Calculated properties

At the r2SCAN level, MgGeO$_3$ ilmenite shows a G-modulus of 108 GPa and a modulus of elasticity in tension of 271 GPa.